Within MACE-MPA-0 (machine-learned potential), barium titanium niobium oxide (Ba2TiNbO6) (space group P4/mmm, #123) (remark: without LO-TO splitting) is found to have a highest zone-center phonon of 463 cm⁻¹.

Within PBE+D3(BJ), ordered GaTe0.25Se0.75 (space group P3m1, #156) (uniaxial [11-20] strain of +2.4%, laterally clamped) (remark: without LO-TO splitting) is found to have a highest zone-center phonon of 296 cm⁻¹.

KNaZn2F6 (space group Fm-3m) (at 9 GPa) was studied in PET-OMAD-S (machine-learned potential) (remark: without LO-TO splitting), where its highest zone-center phonon equals 628 cm⁻¹.

the Ca-Sr-Bi compound CaSrBi (space group Imm2, #44) was studied in PET-MAD-S 1.6 (machine-learned potential) (remark: without LO-TO splitting), where its highest zone-center phonon equals 175 cm⁻¹.